Formula  Symmetry  Theory  Main component V_zz of the EFG tensor at Hf [×10²¹ V/m²]  η_Q(Hf)  Unsigned quadrupole coupling constant (QCC) of Hf [MHz]  Highest NQR transition frequency for Hf [MHz]  Main component V_zz of the EFG tensor at Pd [×10²¹ V/m²]  η_Q(Pd)
hexagonal HfPd₂Zn₃  P6/mmm, No. 191  DFT (r2SCAN)  32.0  0.00  2606  558  1.06  0.00